We ran r2SCAN+U+rVV10 on K$_{2}$MnBr$_{4}$Cl$_{2}$ in C2/m, #12 and found that its V/N is 27.6 Å³ per atom. We ran HSE06 hybrid DFT on CaSnCl6 in R-3 and found that its calculated E$_{g}$ is 4.20 eV. We ran r2SCAN meta-GGA on Al$_{6}$Ge in Amm2, #38 and found that its mass density is 3.24 g/cm³, its signed distance to the hull of all other phases (positive above) is 13 meV/atom and its density of states at the Fermi level is 0.31 per eV per atom. We ran r2SCAN meta-GGA on the (111) surface of FePd2Au in I4/mmm and found that its surface energy γ is 1.63 J/m2. We ran r2SCAN meta-GGA on Heusler Rh$_{2}$MnSn in Fm$\bar{3}$m, #225 and found that its magnetization is 0.96 T, its absolute spin polarisation at the Fermi level is 64 % and its ferromagnetic stabilization energy relative to the lowest competing magnetic order is 60 meV per magnetic atom. As measured, Rh2MnSn (Fm-3m) has a saturation moment per atom of 0.775 μB (Heusler, 5 K). When Sc$_{2}$GaTiO$_{6}$ in Ibca, #73 is calculated with r2SCAN+U, the magnetic moment is 0.00 μ_B/atom. We ran r2SCAN meta-GGA on Co$_{6}$Ir in C2/m, #12 and found that its magnetic moment is 1.74 μ_B/atom. We ran r2SCAN+U+rVV10 on CoRuF$_{6}$ in P$\bar{1}$, #2 and found that its V/N is 12.0 Å³ per atom. We ran r2SCAN meta-GGA on Sr$_{2}$InAlO$_{5}$ in Pbcn, #60 and found that its mass density is 5.02 g/cm³ and its cohesive energy (E$_{coh}$) is 5.46 eV/atom. We ran r2SCAN meta-GGA on SrTi$_{3}$Au$_{5}$ in P2$_{1}$/m, #11 and found that its site magnetic moment (max.) is 0.96 μ_B, its magnetization is 0.00 T, its absolute spin polarisation at the Fermi level is 0.00 % and its ferromagnetic stabilization energy relative to the lowest competing magnetic order is -10 meV per magnetic atom. We ran r2SCAN meta-GGA on La$_{2}$MoO$_{6}$ in Ccce, #68 and found that its compression modulus is 104 GPa. When AgSbO3 in Pn-3 is calculated with r2SCAN meta-GGA, the modulus of rigidity is 37 GPa and the elastic modulus is 98 GPa. When Co$_{2}$Rh$_{4}$Be$_{3}$Al$_{2}$ in I4/mmm, #139 (temperature: 1600) is calculated with PET-OMat, by classical dynamics, the mean CLTE, 300 K to 1600 K (MD, universal potential) is 13.1 ppm/°C. When MnIr$_{2}$O$_{5}$ in P4$_{2}$/mnm, #136 is calculated with r2SCAN+U, the E$_{form}$ is -1.11 eV/atom. We ran DFT (PBEsol) on Cr$_{3}$Th$_{4}$N$_{8}$ in I4/mmm, #139 and found that its V/N is 12.6 Å³ per atom. We ran r2SCAN meta-GGA on RuOs$_{2}$O$_{6}$(211) surface in Pnnm, #58 and found that its surface energy γ is 1.68 J/m2.